First-principles data

* SiC in P6<sub>3</sub>mc, P dopant on the C sublattice at the Si core of the 30° Shockley partial on the basal plane, 4H polytype, Burgers vector 1/3⟨1-100⟩, line along ⟨11-20⟩, glide plane (0001), core structure: glide set, with its core atoms paired along the line, one defect per 12.3 Å of line: HSE06 on r2SCAN geometries (remark: the same calculation in r2SCAN missed its lab check in Si) binding energy to the dislocation (positive if they attract, Fermi level 0.72 eV above the valence band) 0.97 eV, binding energy to the dislocation (positive if they attract, Fermi level 2.96 eV above the valence band) 0.97 eV
* Mo in Im-3m, substitutional Ti-Cl pair (both on Mo sites), 108-site supercell, 2.60 Å apart, on lattice sites 3.15 Å apart, sharing 4 host neighbours: RPBE on rescaled r2SCAN geometries (remark: the same calculation in r2SCAN missed its lab check on indium's pairs in Cu and Ag) binding energy (positive if they attract) 0.176 eV